Compound; System; Functional; Remark; Result
(3NH2 + NH3)/AlN(0001) with one adsorbate on each top-layer Al; "Si atom (in Cl5Si2; bonded to 3 Cl and Si) of reacted Si2Cl6 (split into Cl5H2NSi2 (with NH2 from the slab, with no bond to the surface) and Cl (on Al)), surface concentration Γ = 1.00 nm⁻²"; r²SCAN on r²SCAN+rVV10 geometries; "the slab has an unscreened polarization field; other products may be lower"; "Bader charge of Si (ground state) 1.96 e; Bader charge of Si (with the core hole, counting its charge) 1.35 e; adsorbate's gain of Bader electrons with the core hole (which overstates the charge transfer) 0.12"
clean NiSi(010) surface (indexed in Pnma with b as the shortest axis); "surface Si atom (bonded to 4 Ni and Si, and to Si of the adsorbate; 0.1 Å above the adsorbate-free surface's top heavy atom) beside reacted Si2Cl6 (split into Cl4Si2 (on Ni and Si) and 2 × Cl (on Si)), surface concentration Γ = 0.89 nm⁻²"; r²SCAN on r²SCAN+rVV10 geometries; "the thin slab distorts; the surface is metastable, as it has a lower form; other products may be lower"; "Bader charge of Si (ground state) 0.53 e; Bader charge of Si (with the core hole, counting its charge) -0.62 e"
pristine p(2×2)-reconstructed Si(100) with buckled dimers; "surface Si atom (bonded to 3 Si, and to O of the adsorbate; 0.4 Å below the adsorbate-free surface's top heavy atom) beside reacted CF3COOH (split into C2F3O2 (on Si) and H (on Si)), surface concentration Γ = 0.85 nm⁻²"; r²SCAN on r²SCAN+rVV10 geometries; other products may be lower; "Bader charge of Si (ground state) 0.78 e; Bader charge of Si (with the core hole, counting its charge) -0.32 e"
alpha-quartz SiO2; complex formed by a substitutional Al impurity at the Si site and a substitutional As impurity at the Si site, charge state 0; r2SCAN; -; "Bader charge of Si (one atom 4.1 Å from the defect's centre) 3.23 e; Bader charge of Si (one atom 4.5 Å from the defect's centre) 3.23 e"